Calculations on neutral H in an interstitial position (H_{i}) in Hf6NiSe2 (P31m, No. 157) (27-atom supercell) with LDA yield a N(E) within ~0.4 eV of EF of 0.614 states/eV per atom.
With GGA-PBEsol, we obtain for Fe13Co3 (P4/mmm, No. 123) a N(E) within ~0.4 eV of EF of 0.795 states/eV per atom, a spin polarization ratio near the Fermi energy of 14.57 %, a polycrystalline shear modulus in the Voigt-Reuss-Hill approximation of 104.5 GPa, an E_Hill of 268.2 GPa, an elastic constant C11 of 302.5 GPa and an elastic constant C12 of 158.2 GPa.
With rev-vdW-DF2, we obtain for Y4SiAs2Se (I-4m2, No. 119) a N(E) within ~0.4 eV of EF of 0.206 states/eV per atom.
With r²SCAN, we obtain for In at the Zn position (In_{Zn}) (next to 12 Zn) in TaZn7 (Fm-3m, No. 225) (1 in every 28 substituted) a N(E) within ~0.4 eV of EF of 0.295 states/eV per atom.
Calculations on a neutral Zn vacancy (V_{Zn}) (5-fold site) in Sr2Pd4Zn3In (P-4m2, No. 115) (30-atom supercell) with OFR2 yield a N(E) within ~0.4 eV of EF of 0.393 states/eV per atom.
With r²SCAN, we obtain for Bi at the Sn position (Bi_{Sn}) (site 3 of 3) in ScFe6Sn6 (P6/mmm, No. 191) (1 in every 18 substituted) a N(E) within ~0.4 eV of EF of 0.478 states/eV per atom, a spin polarization ratio near the Fermi energy of -16.56 %, a net spin magnetic moment per cell of 43.84 μ_B and a largest on-site spin moment of 2.717 μ_B.
With r²SCAN+D3(BJ)-ATM, we obtain for Rh2Sb (100) (Pnma, No. 62) (8.5 Å thin film) a N(E) within ~0.4 eV of EF of 0.808 states/eV per atom.
Calculations on Pb at the Ga position (Pb_{Ga}) in CaYRhGa (Amm2, No. 38) (doped with 25% lead) with rVV10 yield a N(E) within ~0.4 eV of EF of 0.712 states/eV per atom.
Calculations on magnetite (Fe3O4) (Fd-3m) with r²SCAN+SOC yield a N(E) within ~0.4 eV of EF of 0.483 states/eV per atom, a largest on-site spin moment of 4.037 μ_B and a maximum absolute local orbital moment of 0.037 μ_B. In experiments on Fe3O4 (Fd-3m), the ordered moment is 3.6 μB (single crystal, for Fe, 298 K, B (octahedral) site, possibly 1.2% Ti, room temperature uncertain).
Calculations on Sc at the W position (Sc_{W}) (site 1 of 2) in NbW2MoTe8 (P3m1, No. 156) (1 in every 6 substituted) with r²SCAN+SOC yield a N(E) within ~0.4 eV of EF of 0.419 states/eV per atom.
With r²SCAN, we obtain for ZrSi2 (C2/c, No. 15) a N(E) within ~0.4 eV of EF of 0.254 states/eV per atom.
With HSEsol, we obtain for Ga12Al6O2N13As3 (P31m, No. 157) (dopant pair: middle) a N(E) within ~0.4 eV of EF of 0.090 states/eV per atom.
With r²SCAN+D3(BJ)-ATM, we obtain for a neutral Pt vacancy (V_{Pt}) (next to 4 Ag and 8 Pt) in Pt3Ag5 (P4/mmm, No. 123) (32-atom supercell) a N(E) within ~0.4 eV of EF of 0.641 states/eV per atom.
With GGA-PBEsol, we obtain for Hg at the Ga position (Hg_{Ga}) in Zr4GaSb (P4/mcc, No. 124) (1 in every 4 substituted) a N(E) within ~0.4 eV of EF of 0.717 states/eV per atom.
Calculations on As at the Se position (As_{Se}) (site 3 of 3) in Nb2W2S5Se3 (P1, No. 1) (1 in every 6 substituted) with r²SCAN+SOC yield a N(E) within ~0.4 eV of EF of 0.501 states/eV per atom.
Calculations on S at the O position (S_{O}) in Li2CuO2 (C2/m, No. 12) (1 in every 12 substituted) with GGA-PBEsol (remark: doubtful: the moment doesn't fit the electron count, so bands are partly filled on this k-mesh) yield a N(E) within ~0.4 eV of EF of 0.221 states/eV per atom, a spin polarization ratio near the Fermi energy of -11.62 %, a net spin magnetic moment per cell of 4.966 μ_B and a largest on-site spin moment of 0.550 μ_B.